Calculated properties

Q: What does r2SCAN give for the Al_Hf–Sn_Hf pair in monoclinic HfO2 (net charge -3 e) (remark: such values missed their lab check, which had only other elements)?
A: The initial-state ΔBE(Hf 4f) vs. defect-free crystal (single atom at r = 2.9 Å from defect center) is -0.84 eV and the initial-state ΔBE(Hf 4f) vs. defect-free crystal (single atom at r = 3.0 Å from defect center) is -0.68 eV.